{"compound": "FeCu2GeSe4", "space_group": "Pmn2_1, no. 31", "method": "MACE-MPA-0 (machine-learned potential)", "remark": "not the ground state", "shear modulus (Hill average) [GPa]": 20.58, "Young's modulus (Hill average) [GPa]": 55.17, "Poisson's ratio (Hill average)": 0.340, "longitudinal speed of sound in a polycrystal [km/s]": 3.995, "transverse speed of sound in a polycrystal [km/s]": 1.966, "elastic Debye temperature [K]": 233.6}
{"compound": "Ga5Al2N4As3", "space_group": "Imm2, no. 44", "method": "rev-vdW-DF2", "formation energy [eV per atom]": -0.33}